First-principles data

| Compound | Space group | Theory | Theoretical VBM–CBM gap [eV] |
|---|---|---|---|
| Ti2Ru4SiB | P4/mmm | r²SCAN | 0.00 |